Computed values

| crystal | space group | case | theory | remark | result |
|---|---|---|---|---|---|
| short-circuited TiN(111)/Hf0.5Zr0.5O2(001)/TiN(111) capacitor with a polar Pca2_1 film and Ti-terminated electrodes | - | 8 cation planes thick, ordered alloy, rock-salt TiN strained to fit the film, abrupt single-domain model, polarization counted from cubic fluorite, with 1/6 O added for each outermost cation at its top interface, polarized toward the top interface, at the interface that the polarization points toward | r2SCAN+rVV10 | not checked against measurements; the film reconstructed here | distance from the film's outermost cations to the electrode's first plane 2.69 Å; buckling of the electrode's first plane 0.16 Å; Bader charge of the nearer half of the electrode 7.26 e/nm²; mean Bader charge of the film's outermost O -1.40 e; greatest height of the film's O beyond its outermost cations 1.53 Å |
| a regular Si atom (as a self-trapping site) near the interface of HfO2/SiO2 on Si0.75Ge0.25(001) strained to Si | - | 0.9 Å into the amorphous SiO2 from interface 3, the second interface of SiO2 with HfO2, at a site bonded to 4 O | DFT-HSE06 | one site in one model | net spin moment (charge state 0) 0.00 μB |
| zinc blende Si0.5Ge0.5 | - | B_Ge–H_i complex, an ordered alloy, charge 0, C3v symmetry, atom: the defect's H, with 1 B and 1 Si as neighbours | DFT-r2SCAN | - | on-site force constant (stiffest axis, with all other atoms held) 12.8 eV/Å²; on-site force constant (middle axis, with all other atoms held) 0.72 eV/Å²; on-site force constant (softest axis, with all other atoms held) 0.72 eV/Å²; harmonic zero-point energy with H less that with D 49 meV |
| SiH2I2* → SiH2I* + I* on Si-precovered Ni/Si-terminated NiSi(111) (2.6 Si/nm²) | - | 1.16 nm² cell | rev-vdW-DF2 | - | Si-I distance in the transition state (breaking bond) 2.59 Å; magnitude of the transition state's imaginary frequency (rigid slab) 89 cm-1; net Bader charge on the adsorbate in the transition state -0.04 e; zero-point correction to the forward barrier -0.01 eV |
| SF6 on the (0001) face of hydroxylated hexagonal La2O3 with 10.0 OH/nm² | - | coverage 0.83 per nm², intact | rev-vdW-DF2//r2SCAN+rVV10 | not checked against measurements; one of several forms of this termination; the surface is metastable, as it has a lower form; at best metastable, as a reacted form is lower in r2SCAN+rVV10 | adsorption energy (negative if bound) -0.23 eV |
| a-InGaZnO4 (cooling rate 270 K/ps) | - | Zn atom (with a share of the trapped electrons; neighbours O at 1.92, 2.10 and 2.19 Å; nearest metal In at 2.68 Å; 1.73 Å from the defect) at an O vacancy (charge 0; the missing O was bonded to 1 In and 3 Zn; nearest metals In at 1.4 Å, Zn at 1.7 Å, Zn at 2.1 Å, Zn at 2.4 Å and Ga at 3.7 Å) | HSE06 on r2SCAN geometries | such values missed their lab check; a learned potential made the glass | quadrupole coupling C_Q of ⁶⁷Zn -29.3 MHz; field-gradient asymmetry η 0.57 |
| Al replacing Si at the coincidence heterointerface of the tetragonal polymorph of WSi2, (110) face, and the Ti-terminated (111) face of TiN | - | one solute atom per 0.71 nm², matched at 4:9 surface cells, rotated by 0.2°, TiN strained by 1.2% and 0.4% | DFT-r2SCAN | not checked against measurements; an idealized interface, with no sites tried inside the TiN; the conductor would break within itself first | free-surface segregation energy from a substitutional site in bulk WSi2 (negative if bound) (solute on the TiN fracture surface) 1.34 eV |
| Σ41 (540)[001] symmetric tilt grain boundary in CsCl-type RhAl | - | - | LAK + Landauer transport | the same calculation in r2SCAN missed its lab check on pure metals' clean boundaries; a lower structure may exist | specific resistance 1.66 fΩ m²; mean electron reflection probability 40.1 %; Landauer conductance per area 0.2419 ×10¹⁵ S/m² |
| an extra O atom in amorphous MoN | - | in one cell, at the highest saddle of the easiest endless path, with nearby atoms Mo 1.99, Mo 2.11, Mo 2.12, Mo 2.17 Å away, without zero-point energy | PBEsol on rescaled r2SCAN geometries | not checked against measurements; a most stable site has a host atom moved to another place, and a lower one may have been missed; an unconverged hop may be higher; for H in metallic glasses such barriers are mostly above the measured ones; a learned potential made the glass | activation energy of diffusion 2.42 eV |
| bare W(110) surface | - | reaction Hf(MeCp)2Me(OMe) → Hf(MeCp)2(OMe)* + Me* (Hf(MeCp)2Me(OMe) = methoxo(methyl)bis(methylcyclopentadienyl)hafnium) at a full inhibitor layer of acetylacetone (enol) (bound by Hacac → C5H7O2* + ½ H2; 2.7 per nm²), 1.48 nm² cell, gas at 10 Pa | transition-state theory on r2SCAN+rVV10 | not checked against measurements; a higher saddle may lie on the way; from a constrained structure, not a true saddle; the inhibitors move aside, over an unknown barrier; with estimated vibrations | log10 of the prefactor of the reaction from the adsorbed state in s⁻¹ (250 °C) 9.7; log10 of the rate constant of the reaction from the adsorbed state in s⁻¹ (250 °C) -16.5 |
| SiH3Br adsorbate on the Si termination of hexagonal MoSi2(10-11) | - | - | RPBE//rev-vdW-DF2 | the same calculation in rev-vdW-DF2 missed its lab check | adsorption energy (negative if bound) 0.16 eV; formation energy (against SiH4(g), HBr(g) and H2(g)) -0.52 eV |
| the gas-phase reaction Rh(MeCp)(C2H4)2 → Rh(MeCp)(C2H4) + C2H4 | - | - | a collision-limit estimate on CCSD(T)//PBE0-D3(BJ) | not checked against measurements | log10 of an upper bound on the high-pressure rate constant in s⁻¹ (200 °C) -0.1; log10 of an upper bound on the high-pressure rate constant in s⁻¹ (300 °C) 3.1; log10 of an upper bound on the high-pressure rate constant in s⁻¹ (400 °C) 5.4 |
| clean Mo(110) vs. amorphous SiO2 with 4.1 OH/nm² | - | initial uptake of MoCl5 after the inhibitor acetone (100 Pa; a full layer wherever it stays), precursor at 10 Pa | transition-state theory on r2SCAN+rVV10 (no better than guessing on published processes) | this method missed its lab check on sticking probabilities; first steps on ideal surfaces, not a film's selectivity; one patch of a glass that a learned potential made; the limits are for a further step that takes 1 s or no time; the slab has a lower form; this approach missed its lab check on selectivity; uptake on Mo(110) is rough; uptake on SiO2 may be too low | lower limit of log10 of the uptake rate on Mo(110) over that on SiO2 (400 °C) -1.7; lower limit of log10 of the uptake rate on Mo(110) over that on SiO2 (550 °C) -3.9; upper limit of log10 of the uptake rate on Mo(110) over that on SiO2 (400 °C) 1.8; upper limit of log10 of the uptake rate on Mo(110) over that on SiO2 (550 °C) 2.2 |
| amorphous-phase Al2SiO5 | - | reaction Si-O + H2O → Si-OH + H-O of one molecule with one Si-O bond, at one 1.57 Å bond picked for a low transition state, with the attacked Si bonded to 4 O, and the leaving O to 1 Si and 1 Al at an angle of 147° to the bond | transition-state theory on r2SCAN+rVV10 | not checked against measurements; a learned potential made the glass; other bonds change too; includes the molecule's move from another atom, where it may react more easily; the attacked bond doesn't fully break; no tunnelling or back reaction | log10 of the prefactor in s⁻¹ (including the zero-point term, 25 °C) 13.2; log10 of the prefactor in s⁻¹ (including the zero-point term, 400 °C) 13.1; log10 of the prefactor in s⁻¹ (including the zero-point term, 900 °C) 13.1 |
| elemental silicon | - | point defect Ag_Si, charge 0, spin 1/2, about Cs symmetry, nucleus: Si with 4 Si at 2.35 to 2.36 Å, 3.78 Å from the atom with the most spin, mean of 4 alike | DFT-HSE06 | not the lowest state that a search found; not HSE06's ground state; may be spin-contaminated; sensitive to the k-mesh; rough, as it's sensitive to the k-mesh; the isotropic part lacks core polarization | principal ²⁹Si hyperfine value (smallest in size) -15.8 MHz; principal ²⁹Si hyperfine value (middle in size) -16.4 MHz; principal ²⁹Si hyperfine value (largest in size) -29.5 MHz |
| orthorhombic Pca2₁ Hf0.5Zr0.5O2 | - | (101) film at +1% biaxial strain, one quasi-random Hf16Zr16O64 cell | r2SCAN+rVV10 | - | volume per cation site 33.87 Å³; mean polar displacement of the anions from their fluorite sites 0.279 Å; mean in-plane stress (positive if tensile) 3.7 GPa |
| In-Ga-Zn oxide (amorphous, 2:2:1 metal atomic ratio) | - | O atom (bonded to 1 In, 1 Ga and 2 Zn; 3.49 Å from the defect) at interstitial H (charge +1; as a hydroxyl; nearest metals Zn at 2.3 Å, Zn at 2.5 Å, In at 2.7 Å, Ga at 2.9 Å and Ga at 3.0 Å) | HSE06 on r2SCAN geometries | such values missed their lab check; a learned potential made the glass; includes a lasting rearrangement of the glass | quadrupole coupling C_Q of ¹⁷O -2.45 MHz |
| gas-phase protolysis Ru(EtCp)(dmpd) + HCl → Ru(dmpd)Cl + EtCpH | - | EtCpH: 1-ethylcyclopentadiene, dmpd: 2,4-dimethylpentadienyl | PBE0-D3(BJ)//ωB97X-D3(BJ) | the same calculation in ωB97M-V missed its lab check on transition metals' reaction enthalpies | reaction enthalpy at 298 K 143.9 kJ/mol |
| YAl | Pm-3m | r2SCAN structure | r2SCAN with spin–orbit coupling + Boltzmann transport with a constant mean free path | the same calculation in r2SCAN missed its lab check | apparent carrier density from the size of the mean Hall coefficient at 295 K 1.44 ×10²² cm⁻³; Hall mobility at 295 K per nm of mean free path 1.90 cm²/(V s) |
| adsorbed CCH2CHC on Ir(211) | - | - | rev-vdW-DF2 | this method missed its lab check | formation energy (against CH4(g) and H2(g)) 3.23 eV |
| Al/Co-terminated CoAl(110) with one Co atom 2.1 Å below the surface replaced by Cl | - | Cl relaxes off the site | r2SCAN+rVV10 on rescaled rev-vdW-DF2 geometries | the same calculation in rev-vdW-DF2 missed its lab check on pure metals; the slab may have a lower magnetic state | substitution energy (Cl taken from gaseous HCl minus ½ H2, Co returned to ferromagnetic solid Co) 3.96 eV; segregation energy (from the like site 4.1 Å deep, negative if this site is favored) -1.54 eV |
| Rh(111) under a methylated silica monolayer that faces it with 4 hydroxyl groups per Si8O12 cell | - | a model of a low-k dielectric | DFT-r2SCAN | not checked against measurements; an idealized interface; one of the cells came out magnetic | work of adhesion 0.121 J/m² |
| reaction MoCp(CO)2(NO)* → MoCp(CO)2* + NO* on Mo(110) precovered with 1.1 (Cp) per nm² | - | 1.75 nm² cell | RPBE//rev-vdW-DF2 | only an estimate, as no saddle converged | energy of the transition state relative to the gas-phase reactant -2.97 eV |
| gaseous Ir(O2CH)3⁺ | - | doublet, cation of: tris(formato)iridium | ωB97X-D3(BJ) | - | Ir-O distance (center to ligand) 2.023 Å; smallest O-Ir-O angle 64 degrees; largest O-Ir-O angle 168 degrees |
| gas-phase ion-pair formation e⁻ + WOF4(NHMe2) → WOF4⁻ + HNMe2⁺ + e⁻ | - | - | B2GP-PLYP-D3(BJ)//ωB97X-D3(BJ) | not checked against measurements | thermochemical threshold energy at 0 K 7.20 eV |
| monoclinic hafnium(IV) oxide | P2_1/c | point defect Ir_i, net spin 1 μB at charge 0 and 0 μB at charge -1, in a metastable form at charge 0 | DFT-r2SCAN | one charge is never the lowest (negative U); the carrier changes its orbital on the way; such barriers missed their lab check, and real ones can be far lower | classical capture barrier from the configuration-coordinate curves (electron capture at charge 0) 0.23 eV; Marcus capture barrier (electron capture at charge 0) 0.24 eV |
| beta-gallium sesquioxide | - | Al_Ga–v_Ga complex, charge -3, on the Ga site with 4 O at 1.84 to 1.87 Å, atom: O with 3 Ga at 1.89 to 1.94 Å, 2.0 Å from the defect | HSE06 ΔSCF on r2SCAN geometries | such values missed their lab check | core-level O 1s binding-energy shift (relative to the same site in the perfect crystal) -2.19 eV; core-level O 1s binding-energy shift (relative to the mean over O's sites in the perfect crystal) -2.09 eV |
| regular near-interface Si-Si bond in SiO2/Si(001) after O addition (model 3) | - | 1.6 Å into the Si from interface 1 | HISS | one site in one model; the defect moves or rebonds away from this site; not checked against measurements | binding energy (positive if bound) relative to a free O atom (charge +2 before and after) 7.47 eV |
| short-circuited RuO2(101)/AlN(0001)/RuO2(101) capacitor with a wurtzite film and O-terminated electrodes | - | 8 cation planes thick, rutile RuO2 strained to fit the film, single domain | r2SCAN+rVV10 | not checked against measurements | lower principal strain of the electrode to fit the film (positive if tensile) -1.5 %; higher principal strain of the electrode to fit the film (positive if tensile) 4.0 % |
| gaseous MoH5⁺ | - | triplet, rearranged, cation of: molybdenum pentahydride | PBE0-D3(BJ)//ωB97X-D3(BJ) | the singlet is spin-contaminated, so the true gap is probably about twice this | electronic energy of the singlet relative to the triplet 0.41 eV |
| a regular Si-Si bond with added F near the interface of Si4O5N2 on Si(001) | - | 1.0 Å into the Si from interface 1 | HISS | one site in one model; the defect moves or rebonds away from this site; not checked against measurements | binding energy (positive if bound) relative to a free F atom (charge 0 before and after) 4.00 eV; binding energy (positive if bound) relative to a free F atom (Fermi level at the CBM of Si) 4.01 eV |
| adsorbate-free Si0.25Ge0.75(001)-(2×1) | - | reaction Si2H6(g) → Si2H5* + H* (dissociative adsorption) at the two atoms of one dimer (bare Si and bare Si), 2.51 nm² cell | r2SCAN+rVV10 | one random arrangement of the alloy | length of the new Si-Si bond in the product 2.34 Å; length of the new H-Si bond in the product 1.49 Å |